First-principles data

crystal & symmetry & case & theory & work function Φ [eV] \\
\hline
CaCu5-type SrCu5 & P6/mmm & (10-11) surface, ending in half a plane of Cu over SrCu2 & r2SCAN & 2.98 \\